DFT results

Task: estimate the PBE result for La₂Mn₂O₃Se₂ (space group I4/mmm) (spins ferromagnetic).
Answer: mean atomic volume 18 Å3/atom